Compound, Space group, Method, r²SCAN energy gap without spin-orbit interaction [eV]
tetragonal SrBe2N2, I4/mcm, r²SCAN, 2.34